1. TlSe-type InS2Tl (I4/mcm): the Wannier-Mott model (on r²SCAN's masses and permittivity) (remark: by the Wannier-Mott model) calculated electron–hole binding energy counted in the optical gap E_opt 0.07 eV
2. rhombohedral AlCdSbTe (R3m): the Wannier-Mott model (on r²SCAN's masses and permittivity) (remark: by the Wannier-Mott model) calculated electron–hole binding energy counted in the optical gap E_opt 0.01 eV
3. monoclinic Ag2K2Se4Sn (P2/c): the Wannier-Mott model (on r²SCAN's masses and permittivity) (remark: by the Wannier-Mott model) calculated electron–hole binding energy counted in the optical gap E_opt 0.07 eV
4. triclinic BaGa2GeSe6 (P1): the Wannier-Mott model (on r²SCAN's masses and permittivity) (remark: by the Wannier-Mott model) calculated electron–hole binding energy counted in the optical gap E_opt 0.06 eV
5. SnGeO4 (P-421m): the Wannier-Mott model (on r²SCAN's masses and permittivity) (remark: by the Wannier-Mott model) calculated electron–hole binding energy counted in the optical gap E_opt 0.16 eV
6. orthorhombic BaIn4Se7 (Pmn21): the Wannier-Mott model (on r²SCAN's masses and permittivity) (remark: by the Wannier-Mott model) calculated electron–hole binding energy counted in the optical gap E_opt 0.06 eV
7. cubic AgAl5S8 (F-43m): the Wannier-Mott model (on r²SCAN's masses and permittivity) (remark: by the Wannier-Mott model) calculated electron–hole binding energy counted in the optical gap E_opt 0.08 eV
8. Mg2ZnP2 (P3m1): the Wannier-Mott model (on r²SCAN's masses and permittivity) (remark: by the Wannier-Mott model) calculated electron–hole binding energy counted in the optical gap E_opt 0.02 eV